DFT (LDA) predicts that pyrochlore iridate Y2Ir2O7 has a 58.4 nm reflectivity calculated with time-dependent DFT of 8.3 %, a 30.4 nm reflectivity calculated with time-dependent DFT of 3.07 %, an inverse absorption coefficient α⁻¹ at 58.4 nm from time-dependent density functional theory of 7.6 nm and an inverse absorption coefficient α⁻¹ at 30.4 nm from time-dependent density functional theory of 10.6 nm.

DFT (LDA) predicts that FeAg2GeSe4 (Pmn21, no. 31) has a 58.4 nm reflectivity calculated with time-dependent DFT of 4.2 %, a 30.4 nm reflectivity calculated with time-dependent DFT of 0.21 %, an inverse absorption coefficient α⁻¹ at 58.4 nm from time-dependent density functional theory of 18.9 nm and an inverse absorption coefficient α⁻¹ at 30.4 nm from time-dependent density functional theory of 38.6 nm.

DFT-r2SCAN predicts that Mg6WN8Se (Pm) has a 58.4 nm reflectivity calculated with time-dependent DFT of 6.36 %, a 30.4 nm reflectivity calculated with time-dependent DFT of 0.25 %, an inverse absorption coefficient α⁻¹ at 58.4 nm from time-dependent density functional theory of 14.6 nm and an inverse absorption coefficient α⁻¹ at 30.4 nm from time-dependent density functional theory of 45.9 nm.

DFT-r2SCAN predicts that sapphire (aluminum oxide) has a 58.4 nm reflectivity calculated with time-dependent DFT of 32.9 %, a 30.4 nm reflectivity calculated with time-dependent DFT of 1.06 %, an inverse absorption coefficient α⁻¹ at 58.4 nm from time-dependent density functional theory of 4.5 nm and an inverse absorption coefficient α⁻¹ at 30.4 nm from time-dependent density functional theory of 23.1 nm.

DFT (LDA) gives V4MgS8 (F-43m, no. 216) a 58.4 nm reflectivity calculated with time-dependent DFT of 17.0 %, a 30.4 nm reflectivity calculated with time-dependent DFT of 0.09 %, an inverse absorption coefficient α⁻¹ at 58.4 nm from time-dependent density functional theory of 12.0 nm and an inverse absorption coefficient α⁻¹ at 30.4 nm from time-dependent density functional theory of 67.2 nm.

DFT-r2SCAN predicts that Sm2Li2Si3 (Cmcm, no. 63) has a 58.4 nm reflectivity calculated with time-dependent DFT of 0.50 %, a 30.4 nm reflectivity calculated with time-dependent DFT of 0.75 %, an inverse absorption coefficient α⁻¹ at 58.4 nm from time-dependent density functional theory of 63.7 nm, an inverse absorption coefficient α⁻¹ at 30.4 nm from time-dependent density functional theory of 34.4 nm and an absorption length ratio L_abs(30.4 nm)/L_abs(58.4 nm) of 0.54.